{"compound": "tetragonal AlB2N2P", "space_group": "I-4m2", "method": "LDA", "harmonic average of the effective mass of holes over crystal directions [m0]": 0.373}